transition-state theory on r2SCAN+rVV10 run on amorphous SiO₂ with 4.1 × 10¹⁴ OH groups/cm², reaction O-H* + O-Ga(OH)2* → (O)2Ga(OH)* + H2O (condensation; following O-H* + GaMe3 → O-GaMe2* + CH4 and then O-GaMe2* + H2O → O-GaMe(OH)* + CH4 and then O-GaMe(OH)* + H2O → O-Ga(OH)2* + CH4; the grafted Ga is bonded to one O and one OH of the surface), lateral cell size 1.45 nm² (remark: not checked against measurements; one patch of a glass that a learned potential made; the products lie above the transition state) finished: base-10 logarithm of the rate constant in s⁻¹ for crossing the activation barrier at 100 °C = 8.1, base-10 logarithm of the rate constant in s⁻¹ for crossing the activation barrier at 200 °C = 9.0, base-10 logarithm of the rate constant in s⁻¹ for crossing the activation barrier at 300 °C = 9.6, base-10 logarithm of the rate constant in s⁻¹ for crossing the activation barrier at 400 °C = 10.0
transition-state theory on rev-vdW-DF2//r2SCAN+rVV10 run on H-terminated Si(110) (one H per surface Si atom), etch step (*Si)SiCl3 → *SiCl + SiCl2(g) (SiCl2 leaving; once the site has reacted with 2 HCl), 1.25 nm² slab model (remark: r2SCAN+rVV10 missed its lab check on barriers; a higher saddle may lie on the way; a lower path may exist; other bonds change too) finished: base-10 logarithm of the rate constant k (s⁻¹) for crossing the activation barrier at 25 °C = 0.1, base-10 logarithm of the rate constant k (s⁻¹) for crossing the activation barrier at 250 °C = 5.5, base-10 logarithm of the rate constant k (s⁻¹) for crossing the activation barrier at 600 °C = 8.4
transition-state theory on rev-vdW-DF2//r2SCAN+rVV10 run on β-Si₃N₄(0001) terminated with 6.0 NH₂ and 6.0 NH groups per nm², reaction N-H* + TiF4 → N-TiF3* + HF (first ligand exchange), lateral cell size 1.50 nm² (remark: r2SCAN+rVV10 missed its lab check on barriers; the products lie above the transition state) finished: log_10 k(400 °C) for barrier crossing by the adsorbed reactant (k in s⁻¹) = 4.3
transition-state theory on ωB97M-V//r2SCAN+rVV10 run on Ge(100)-(2×1), with one H on each dimer atom, reaction Ge-H* + BCl3 → Ge-Cl* + BHCl2 (ligand's swap with surface hydrogen), 1.28 nm² cell (remark: not checked against measurements) finished: base-10 logarithm of the rate constant (s⁻¹) at 300 °C, with the adsorbed state as the initial state = 8.2, base-10 logarithm of the rate constant (s⁻¹) at 400 °C, with the adsorbed state as the initial state = 8.9